Calculated properties

Within rev-vdW-DF2//r²SCAN+rVV10, the etch step (*O)2Si(OH)2 + HF(g) → (*O)SiF(OH)2 + *OH (HF breaking the Si-O back bond, with a neighbouring group of the surface as the proton's relay) on amorphous SiO2 slab with an areal density of 4.1 OH per nm² (initial d(Si–O) = 1.60, 1.63, 1.64, 1.64 Å at one Si site, 1.45 nm² supercell) (remark: r2SCAN+rVV10 missed its lab check on barriers; one patch of a glass that a learned potential made; one site of one small amorphous model; the surface is metastable, as it has a lower form) is found to have an E(TS) − E(adsorbed state) of 1.92 eV, a transition-state energy vs. reactants at infinite separation of 1.34 eV and a backward reaction barrier of 1.84 eV.